Computed values

Q: What does r2SCAN give for tin ditelluride (space group P3̄m1, trigonal)?
A: The mean atomic volume is 34.4 Å^3/atom.

Task: estimate the G₀W₀@r2SCAN result for K3Hg4F12 (space group Pm) (start: r²SCAN).
Answer: G_0W_0(r²SCAN) QP spectral weight Z at the Fermi energy 0.483, Fermi-level band narrowing in r2SCAN-based single-shot GW -6 % and occupied band width W_occ (G0W0 starting from r²SCAN) 6.64 eV

Q: What does r2SCAN+U give for NiTi₂O₅ (space group C2/c, monoclinic)?
A: The formation energy per atom is -2.77 eV/atom.

Q: What does r2SCAN give for a Hf₂Mn(3 1 1) slab (space group Fd3̄m, cubic)?
A: The surface energy is 2.04 J m-2.